## tantalum vanadium tungsten silicide TaV2W2Si10 [I4/mmm]
r²SCAN results
number of 3p electrons per silicon atom in filled states: 2.7
E_F-referenced center of mass of the occupied Si 3p partial DOS: -4.44 eV

## cadmium manganese chromium selenide CdMnCr4Se8 [F-43m]
r²SCAN results
number of 4p electrons per selenium atom in filled states: 4.8
centroid of the occupied Se 4p PDOS (E_VBM = 0): -2.97 eV

## SrCu3Zn2 intermetallic [Cmcm]
r²SCAN results
bulk modulus K: 72 GPa

## potassium mercury neptunium oxide K2HgNp3O12 [C2/m]
r²SCAN results
energy above the ground-state hull: 58 meV/atom
cohesive energy (E_coh): 5.16 eV atom⁻¹
volumetric mass density: 6.12 g cm⁻³
DFT+SOC formation energy: -2.469 eV atom⁻¹

## Br4I2K2Th [I4/mmm]
r2SCAN + SOC results
r2SCAN+SOC band gap: 3.80 eV

## yttrium tantalum oxide YTa3O9 [P21/m]
r²SCAN results
principal EFG component V_zz at the Y site: 4.57 ×10²¹ V/m²
η_Q(Y): 0.55

## CaGaAs [Pnma]
r²SCAN results
elastic modulus c44: 32.3 GPa
elastic modulus c55: 29.9 GPa
elastic modulus c66: 34.4 GPa

## Ba4BiAsO [Cmcm]
r2SCAN+rVV10 results
m_e* along a: 0.20 m_e
electron mass parallel to the c-axis: 0.20 m_e
effective electron mass in the b direction: 0.89 m_e